DFT results

Within GGA-PBEsol, a Ge-on-Sn substitution (GeSn) in Sc5 Sn3 (P63/mcm, #193) (1-in-12 replacement) is found to have a substitution energy of -0.24 eV.
A Cd-on-Mg substitution (CdMg) in As4 La2 Mg1 Pd3 (P-4m2, #115) (1-in-4 replacement) was studied in MACE-MPA-0 (machine-learned potential), where its substitution energy equals 0.93 eV.
Within PET-OMat-S (machine-learned potential), an As-on-Ni substitution (AsNi) in beta1-Ni3Si (1-in-24 replacement) is found to have a substitution energy of 1.36 eV.
Within LDA, an O-on-B substitution (OB) in FeB-type TiB (1-in-16 replacement) (remark: doubtful: it includes the strain energy of another functional's geometry) is found to have a substitution energy of -2.00 eV.